r²SCAN+rVV10 predicts that hydroxylated, reconstructed tetragonal SrTiO3(001) with a SrO termination, twofold Sr-bridging OH and lattice OH, after adsorbing 0.8 HCl per nm² (surface unit cell of 1.21 nm²) (remark: a rebuilt layer, which a real surface needn't reach) has a mean Bader charge (added Cl bonded to 2 Sr) of -0.82 e and a mean Cl-Sr bond length (added Cl bonded to 2 Sr) of 3.015 Å.
PBEsol on r²SCAN geometries predicts that a recoiling Si atom in Si2N2O (sinoite structure, axes c < b < a, bonded to 3 N and 1 O, 200-atom cell at 0 K, kicked about 3° off [-100], 15° from pointing at a bonded neighbour, on a line that passes 0.2 Å from the Si atom 3.1 Å ahead, one trajectory after a recoil of 27.1 eV) (remark: not checked against measurements) has an energy stored in the relaxed damage of 8.06 eV.
RPBE on r²SCAN geometries predicts that Mn impurity in trinickel silicide (Ni3Si) in Pm-3m, No. 221 (chemical-potential range limited by precipitation of the pure elements or by vacancies forming spontaneously, without other compounds as competing phases) (remark: not checked against measurements) has an equilibrium activation energy of diffusion as an interstitial, from its most stable site (Ni-rich) of 4.14 eV and an equilibrium activation energy of diffusion as an interstitial, from its most stable site (Si-rich) of 4.33 eV.
transition-state theory on RPBE//r²SCAN+rVV10 gives the reaction O-ZrCl3* + H2O → O-ZrCl2(OH)* + HCl (co-reactant's ligand exchange; following O-H* + ZrCl4 → O-ZrCl3* + HCl; the grafted Zr is bonded to one O and two OH of the surface) on hydroxylated hexagonal La2O3(0001) surface with 10.0 OH/nm² (surface cell area 1.20 nm²) (remark: r2SCAN+rVV10 missed its lab check on barriers; the barrier may be largely the molecule's release from another site) a log10 of the rate constant of crossing the barrier in s⁻¹ (from the adsorbed state, 400 °C) of 7.5.
rev-vdW-DF2//r²SCAN+rVV10 gives initially bare Cu2O(111), after adsorbing 0.8 HCl per nm² (1.24 nm² cell) (remark: a rebuilt layer, which a real surface needn't reach; its electronic state is in doubt) a shift of the vacuum level from the unmodified surface (against the potential deep in the slab) of 0.04 eV.
HSE06 + transition-state theory with a kT/h prefactor gives an oxygen vacancy close to the interface between amorphous SiO2 and (-201) β-Ga2O3 (1.7 Å into the β-Ga2O3 from interface 1, total charge +2, reaction: H in the O vacancy + H on a nearby anion → the vacancy + H2) (remark: one path at one site in one model; the reactants have a lower arrangement; not checked against measurements) a log10 of the zero-point-corrected forward rate per second (at 125 °C) of 0.4 and a log10 of the zero-point-corrected forward rate per second (at 400 °C) of 5.8.
HSE06 gives the Ba(Hf)–H(i) center in monoclinic hafnium(IV) oxide in P21/c, No. 14 (charge 0, spin 1/2, about C1 symmetry, nucleus: Hf with 7 O at 1.98 to 2.35 Å, 2.28 Å from the atom with the most spin) (remark: this charge is never the stable one) a net spin on the atom (in its Voronoi cell) of -0.013 electrons, a net s spin on the atom (in its PAW sphere) of -0.001 electrons, a net p spin on the atom (in its PAW sphere) of -0.001 electrons and a net d spin on the atom (in its PAW sphere) of -0.012 electrons.
B3LYP-D4/C-PCM predicts that the first transition state in the aqueous cleavage of the Si-N bond of Si(OSiH3)(NH2)2-NHSiH3 (a cluster model of silicon oxynitride) by F⁻ with NH4⁺ (3 further explicit waters, etchant at 1 mol/L, its parts already together, associative path; at this point: Si-F forms) has a Si-N distance (bond to the leaving group) of 1.719 Å, a magnitude of the imaginary frequency of 100 cm-1, a Si-F distance (forming bond) of 2.435 Å and an angle between the forming bond and the bond to the leaving group of 79 degrees.
B3LYP-D4/C-PCM gives Ti–O bond cleavage in Ti(OH)F2-OTi(OH)3 (a cluster model of TiO2) by OH⁻ in aqueous solution (3 more waters included explicitly, 1 mol dm⁻³ etchant, proceeds by hydrolysis) (remark: this method missed its lab check; the metal has fewer neighbors than in many solids, so may react far more easily than its film; the metal may hold too few waters; ωB97M-V's barriers on metals are below measured ones; forms with a further bridge, which can be much lower, were left out) a Gibbs energy rise at 25 °C (between the two points that set ωB97M-V's barrier) of 46.6 kJ/mol.
r²SCAN predicts that a vacant O site with 2 N occupying 2 adjacent O sites, near the amorphous Al2O3/amorphous SiO2 interface (0.6 Å into the a-Al2O3 from interface 1) (remark: one site in one model; includes a wider rearrangement of the stack; the same calculation in HSE06 missed its lab check) has a transition level above valence band of amorphous Al2O3 (0/-1) of 3.30 eV.
LAK on r²SCAN geometries gives bulk CdTe (F-43m) in which 3.12% of the tellurium sites are occupied by chlorine (impurity density 4.5×10²⁰ cm⁻³) (ordered neutral dopants, r2SCAN+rVV10 lattice parameters of the pristine host, spin-orbit coupling neglected) (remark: the same calculation in HSE06 missed its lab check; the sampled k-points may miss some valleys) a rise of the absorption edge (undoped host with as many electrons in jellium) of 1.075 eV, an optical effective mass (undoped host with as many electrons in jellium) of 0.356 m_e and a unscreened plasma energy (undoped host with as many electrons in jellium) of 1.32 eV.
r²SCAN with HSE06 band edges predicts that Cd(Si) in silicon carbodiimide nitride (Si2CN4) in Aea2, No. 41 (remark: an unsure finite-size correction; the carriers may be the host's own; a charge may not be stable; the host's gap may be too narrow) has a transition level above valence band (-2/-4) of 5.07 eV and a transition level below conduction band (-2/-4) of 0.70 eV.
PBE0-D3(BJ)/SMD//B3LYP-D4 predicts that acid hydrolysis of the Ge–O bond in Ge(OH)F2-OSiH3 (a cluster model of SiGe oxide) with aqueous H3O⁺ (with 3 extra explicit water molecules and 1 M etchant, via an associative route) (remark: this method missed its lab check; probably too high, as the hydronium must stay beside the bond) has a Gibbs energy barrier at 25 °C (largest rise from the reactants or any minimum reached first) of 48.7 kJ/mol and a log10 of the Eyring rate per bond in s⁻¹ (25 °C, 1 mol/L of etchant) of 4.3.
ωB97M-V/SMD//B3LYP-D4 predicts that the aqueous cleavage of the Si-O bond of Si(CH3)(OH)2-OSiH3 (a cluster model of a low-k organosilicate) by HF (4 further explicit waters, etchant at 1 mol/L, associative path) (remark: this method missed its lab check) has an electronic energy of the product complex relative to the separated reactants of -57.5 kJ/mol.
LAK on r²SCAN geometries predicts that a Ga atom (bonded to 4 O at 1.80 to 1.90 Å) (the lower in coupling of 2 such) in amorphous GaZnO_x (Ga/Zn = 2/1) (defect-free, melt-quenched sample 5) (remark: such values missed their lab check; a learned potential made the glass) has a quadrupole coupling C_Q of ⁷¹Ga of 20.3 MHz.
optB86b-vdW on r²SCAN geometries predicts that dissolved Pd in Ni2Si in Pnma (rich limits set by the pure elements or spontaneous vacancies, ignoring other compounds) (remark: the same calculation in r2SCAN missed its lab check) has an equilibrium activation energy of diffusion by Ni vacancies, from its most stable site (Ni-rich) of 2.40 eV and an equilibrium activation energy of diffusion by Ni vacancies, from its most stable site (Si-rich) of 1.58 eV.
ωB97M-V//r²SCAN+rVV10 gives the reaction AsH2C(CH3)3(g) + CH3* → AsHC(CH3)3* + CH4(g) (exchange with a surface group; the molecule's H atom bonds to the surface group's C atom, and the rest of the molecule stays on the surface) at a surface In atom on otherwise clean InSb(110) (a neighbouring Sb bears H, 1.80 nm² cell) (remark: not checked against measurements) an adsorption energy before reaction (negative if bound) of -1.01 eV, a reaction energy (from the separated reactants to the separated products) of -0.92 eV, a reaction energy (from the separated reactants to the adsorbed products, before desorption) of -1.20 eV and a desorption energy of the gaseous product of 0.28 eV.
harmonic transition-state theory on rev-vdW-DF2 gives the fragmentation of surface-bound Al(CH3)2Cl into surface-bound Al(CH3)Cl and CH3 on aluminum-terminated Al3Ta(110) with 17.2 predeposited aluminum atoms per square nanometer (1.4 nm² surface supercell) (remark: this method missed its lab check on clean surfaces' barriers; may be too fast, as any rise to the separated fragments isn't counted) a log10 of the forward rate constant in s⁻¹ (200 °C) of 8.1, a log10 of the forward rate constant in s⁻¹ (300 °C) of 8.7, a log10 of the forward rate constant in s⁻¹ (400 °C) of 9.2 and a log10 of the reaction probability per collision from the gas (300 °C) of -0.6.
r²SCAN+rVV10 predicts that one HF molecule in normal-density SiO2 continuous random network generated by bond switching (at one cell's bottleneck, in a ring of 7 Si and 7 O atoms, centred 2.41 Å from the nearest atom of the undisturbed glass, closest contact H to O 1.66 Å) (remark: not checked against measurements; the glass is a bond-switching model) has a barrier to permeation (highest point of the easiest path through the glass, relative to the free gas) of -0.20 eV, a barrier to diffusion (highest point of the easiest path through the glass, relative to the lowest site) of 0.34 eV and a zero-point correction to the barrier to permeation of 0.08 eV.
r²SCAN gives strontium difluoride (SrF2) in Fm-3m, No. 225 (CaF2 prototype, tensile axis ∥ [111], all other σij = 0) a volume change (at 15% tensile strain) of 7.2 %, a volume change (at 17.5% tensile strain) of 8.8 % and a volume change (at 20% tensile strain) of 10.4 %.
HSE06-D3(BJ)//r²SCAN+rVV10 predicts that the reaction O-H* + (O)2SiH2* → (O)3SiH* + H2 (later ligand exchange; following O-H* + SiH2Cl2 → O-SiH2Cl* + HCl and then O-H* + O-SiH2Cl* → (O)2SiH2* + HCl; the grafted Si is bonded to two O of the surface) on hydroxylated α-Al2O3(0001), with 15.3 bridging OH per nm² (1.37 nm² surface cell) (remark: r2SCAN+rVV10 missed its lab check on barriers) has an activation barrier of 1.32 eV and a reverse barrier (from the adsorbed products) of 1.60 eV.
r²SCAN+rVV10 on r²SCAN geometries predicts that amorphous Ta2O5 with one added Ir atom (in charge state +3, EF = (E_VBM + E_CBM)/2, averaged over the most favourable site per cell) (remark: not checked against measurements; a learned potential made the glass) has a solution energy (against bulk Ir) of 2.11 eV and a solution energy (against a free Ir atom) of -5.47 eV.
RPBE gives diffusion of the interstitial H along the coincidence interface of Si-terminated NiSi2(111) with Si-terminated 3C-SiC(111) (periodic interface cell with 9:13 surface cells, 13.9° between the lattices, SiC strain 2.9% × 2.9%) (remark: the same calculation in r2SCAN missed its lab check; an idealized interface; some host atoms leave their sites in the lowest form) a migration barrier (along [-101]) of 0.93 eV, a migration barrier (along [1-21]) of 0.93 eV, a migration barrier in the easiest direction minus the bulk's of 0.76 eV and a migration barrier in the easiest direction minus the bulk's, plus the segregation energy of -0.44 eV.
r²SCAN gives amorphous LaAlO3 with one added Ag atom (ensemble mean over amorphous models, lowest-energy site in each) (remark: not checked against measurements; a learned potential made the glass) a transition level above valence band (+1/-1) of 3.06 eV.
r²SCAN predicts that a freestanding NW (wire axis ∥ [0001], D = 0.79 nm) of titanium (Ti) in P63/mmc, No. 194 (13 atoms per period) (remark: partly reconstructed from the ideal cut; a lower magnetic state may have been missed; magnetic here, unlike the bulk, perhaps spuriously) has a density of states at the Fermi level of 0.514 states/(eV atom).
r²SCAN gives an extra Bi atom in amorphous TaC (relaxed from the largest voids, mean over sites) (remark: a learned potential made the glass) a Bader charge of Bi (at the easiest hop's saddle) of -0.24 e, a Bader volume of Bi (at the easiest hop's saddle) of 24.1 Å³, a magnetic moment of Bi (at the easiest hop's saddle) of 0 μB and a distance from Bi to its nearest atom (at the easiest hop's saddle) of 2.47 Å.
DD-RSH-CAM predicts that Er(Ca) in fluorite calcium difluoride has a distance from the Er atom to its nearest neighbour, F (charge +1) of 2.27 Å, a displacement of the Er atom from the lattice site (charge +1) of 0.00 Å, a distance from the Er atom to its nearest neighbour, F (charge 0) of 2.28 Å, a displacement of the Er atom from the lattice site (charge 0) of 0.17 Å, a distance from the Er atom to its nearest neighbour, F (charge -1) of 2.27 Å and a displacement of the Er atom from the lattice site (charge -1) of 0.28 Å.
r²SCAN gives model 2 of the a-SiO2/a-InGaZnO4 interface with a nearby O vacancy and added H (1.7 Å into the a-SiO2 from interface 1) (remark: one site in one model; includes a wider rearrangement of the stack; not checked against measurements) a binding energy (positive if bound) relative to a free H atom (charge -1 before and after) of 4.28 eV.
r²SCAN predicts that a silicon-on-carbon antisite complexed with vanadium on the silicon site in 4H-carborundum (4H polytype, charge +3, on the C site with 4 Si at 1.88 to 1.90 Å, atom: Si with 3 C at 1.83 to 1.94 Å and 1 V at 2.33 Å, 2.0 Å from the defect) has a Bader charge of Si (ground state) of 2.09 e and a change in the Bader charge of Si (from the perfect crystal) of -0.65 e.
HSE06 on r²SCAN+rVV10 geometries predicts that polar orthorhombic (Pca21) HfO2 with Sr on 6.25% of the cation sites and compensating vacancies on 3.12% of the O sites (Hf30Sr2O62 SQS supercell, one configuration, matched to the polar phase's (001) plane at 0% biaxial strain, own lowest-energy orientation) (remark: not checked against measurements) has a highest filled level relative to the polar Pca21 film's (aligned at the anions) of 0.00 eV and a lowest empty level relative to the polar Pca21 film's (aligned at the anions) of 0.00 eV.
B3LYP-D4/C-PCM predicts that the third transition state in the aqueous cleavage of the Si-O bond of Si(CH3)2(OH)-OSi(OH)3 (a cluster model of a low-k organosilicate) by HF with H3PO4 (3 further explicit waters, etchant at 1 mol/L, its parts already together, associative path; at this point: Si-O breaks and H transfer) has a Si-O distance (bond to the leaving group) of 2.035 Å and a magnitude of the imaginary frequency of 695 cm-1.
r²SCAN molecular dynamics gives the recoil ejection of OH from the surface of hydroxylated MgO(111), with 13.1 bridging OH per nm² (OH launched as a whole with 6.9 eV along the outward normal, its O having 3 bonds to surface Mg and lying 0.96 Å below the outermost atom, 0.91 nm² surface cell, T = 0 K, single trajectory) (remark: the fragment may still share charge with the slab where its flight was stopped) a rise of the OH (at 6.21 fs) of 0.54 Å, a rise of the OH (at 13.02 fs) of 1.07 Å, a rise of the OH (at 19.26 fs) of 1.51 Å, a rise of the OH (at 27.44 fs) of 2.04 Å, a rise of the OH (at 36.31 fs) of 2.57 Å and a rise of the OH (at 45.31 fs) of 3.06 Å.